DFT results

[DFT-PBEsol] BaAs2P(001) surface (C2/m, #12), 13.5 Å thick film: electron affinity (EA) = 3.37 eV
[DFT-r2SCAN] YNiF5 (C2/c), (110) surface, 10.1 Å film (remark: not the ground state): largest atomic spin magnetic moment = 1.746 μ_B
[rMS-RPBEl] VB2F8 (C2/m, #12) (remark: doubtful: it includes the strain energy of another functional's geometry): formation energy = -2.56 eV atom⁻¹
[DFT-PBEsol] SnGe6S3Te4 (Cm, #8): lattice parameter a = 7.198 Å, lattice parameter b = 27.21 Å, c lattice constant = 4.221 Å
[DFT-r2SCAN] BaAg2Al (P63/mmc), (10-10) surface, 4.0 Å film: surface energy γ = 0.91 J/m2
[DFT-r2SCAN] caesium lead bromide(100) surface (Cmcm, #63), 6.7 Å thick film: calculated energy band gap = 2.04 eV
[DFT-PBEsol] AgZnGaSe3 (Cm), neutral Zn-on-Ga antisite, 36-atom cell, from the pure elements: formation energy E_f = 0.30 eV
[DFT-r2SCAN] MgCu2SiTe2S2 (Pmn21): formation energy = -0.55 eV atom⁻¹